Computed values

CuP3Si2 (Imm2) (at 3 GPa) was studied in r²SCAN, where its maximum distance from Cu to its first-shell neighbors equals 2.240 Å and its relative volume change equals -2.620 %.